DFT results

Crystal  Symmetry  System  Functional  Density of states within about 0.2 eV of the Fermi level [states/eV per atom]  Energy relative to the unstrained cell [meV/atom]  Uniaxial stress, positive in tension [GPa]
BaCaTaNbO6  F-43m  +3% uniaxial strain along [001], other dimensions held  SOGGA  0.258  12.23  9.852